Within hybrid DFT (HSE06), Co<sub>Al</sub> in InAlP<sub>2</sub> [P-4m2] (remark: less sure for a partly filled d or f shell; this method missed its lab check) is found to have an acceptor ionization energy (1-/0) of 0.17 eV and a transition level ε(1-/0) measured down from the CBM of 2.10 eV.

Be<sub>Al</sub> in YAG garnet (24d Wyckoff site with 4 oxygen neighbors, average site–O distance 1.77 Å) was studied in DD-RSH-CAM (remark: the host's gap may be too wide; this method missed its lab check), where its acceptor ionization energy (1-/0) equals 2.57 eV and its transition level ε(1-/0) measured down from the CBM equals 5.51 eV.

Within DD-RSH-CAM, Cu on Zn's site in MgZn3Se4 [P-43m] (an ordered alloy) (remark: less sure for a partly filled d or f shell; this method missed its lab check) is found to have an acceptor ionization energy (1-/0) of 1.99 eV and a transition level ε(1-/0) measured down from the CBM of 1.39 eV.

W on Hf's site in HfO2 [Pca21] (net spin 1 μB at charge -3 and 0 μB at charge -4) was studied in DD-r2SCAN, where its transition level ε(4-/3-) measured from the VBM equals 5.98 eV and its transition level ε(4-/3-) measured down from the CBM equals 0.89 eV.

Within DD-RSH-CAM, N<sub>O</sub> in trigonal yttrium oxyfluoride (remark: an unsure finite-size correction; the carriers may be the host's own; a charge may not be stable; the host's gap may be too wide; this method missed its lab check) is found to have a transition level ε(4+/5+) measured from the VBM of 1.33 eV and a transition level ε(4+/5+) measured down from the CBM of 7.20 eV.

Interstitial C next to interstitial F in 4H-SiC [P63mc] (in its lowest form at each charge) was studied in hybrid DFT (HSE06) (remark: not checked against measurements), where its transition level ε(3-/2-) measured from the VBM equals 3.00 eV, its linear pressure coefficient of ε(-2/-3) − E<sub>VBM</sub> equals 15 meV/GPa and its shift per unit pressure of the (-2/-3) trap depth measured from the conduction band edge, E<sub>C</sub> − E<sub>T</sub> equals -13 meV/GPa.

Within DD-RSH-CAM, C<sub>Mg</sub> in Mg<sub>3</sub>CdTe<sub>4</sub> [P-43m] (chemically ordered alloy) (remark: spin-orbit coupling matters here, and is left out) is found to have a transition level ε(2-/1-) measured from the VBM of 2.77 eV, a transition level ε(2-/1-) measured down from the CBM of 0.59 eV, a transition level ε(3-/2-) measured from the VBM of 3.02 eV and a transition level ε(3-/2-) measured down from the CBM of 0.34 eV.

Within DFT (r2SCAN), C on O's site next to a vacancy of O in β-Ga2O3 [C2/m] (on the O site with 4 Ga neighbours at a mean 2.01 Å and the O site with 3 Ga neighbours at a mean 1.87 Å, net spin 1 μB at charge -1 and 0 μB at charge -2, in a metastable form at charge -1) (remark: one charge is never the lowest (negative U); this method missed its lab check) is found to have a transition level ε(2-/1-) measured from the VBM of 2.33 eV and a transition level ε(2-/1-) measured down from the CBM of 0.69 eV.